Computed values

Task: estimate the r2SCAN result for monoclinic Na2Ag2PuSe4 [C2/m].
Answer: mean Bader charge (Na) 0.87 e, mean Bader charge (Ag) 0.20 e, mean Bader charge (Pu) 1.78 e and mean Bader charge (Se) -0.98 e

Q: What does r2SCAN give for tetragonal Sc4CuZn [P4/mmm]?
A: The volume is 20.2 Å³ per atom.

Task: estimate the r2SCAN result for tetragonal Y4ScIr5 [P4/mmm].
Answer: states at Fermi level with spin-orbit coupling 0.29 per eV per atom and cohesive energy with spin-orbit coupling 6.10 eV/atom

Q: What does r2SCAN give for Cu8Ga2Si [C2/m]?
A: The shear modulus is 49.9 GPa, the Young's modulus is 135 GPa, the Poisson ratio is 0.35, the density is 8.46 g/cm³, the hydrostatic bulk modulus is 150 GPa and the universal anisotropy index is 2.1.